DFT results

Task: estimate the HSE06-D3(BJ)//r2SCAN+rVV10 with a ωB97M-V cluster correction result for the etch step (*N)3SiF + HF(g) + NH3(g) → (*N)2SiF2 + *NH + NH3(g) (HF breaking the Si-N back bond, with NH3 as the proton's relay) on β-Si3N4(10-10) with NH2 and NH coverages of 4.5 and 4.5 nm⁻² (1.32 nm² cell) (remark: not checked against measurements).
Answer: pre-reaction coadsorption energy of the two molecules (negative values indicate binding) -1.30 eV, E(separated products) − E(separated reactants) -0.28 eV and E(adsorbed products) − E(separated reactants) -0.73 eV

Task: estimate the HSE06-D3(BJ)//r2SCAN+rVV10 result for the reaction O-Si(OEt)3* + H2O + H2O → O-Si(OH)(OEt)2* + EtOH + H2O (co-reactant's ligand exchange; following O-H* + Si(OEt)4 → O-Si(OEt)3* + EtOH; the grafted Si is bonded to one O of the surface) on OH-terminated α-cristobalite SiO2(101), 4.9 single SiOH/nm² (1.63 nm² cell) (remark: not checked against measurements).
Answer: joint adsorption energy of the two molecules in the pre-reaction state, bound if negative -1.19 eV, energy of reaction between isolated reactants and isolated products 0.23 eV, ΔE_rxn from the separated reactants to the separated products, at the most favourable site found 0.12 eV, reaction energy to the adsorbed product state, referenced to the separated reactants, before desorption -0.35 eV and total desorption energy of the two gaseous products 0.57 eV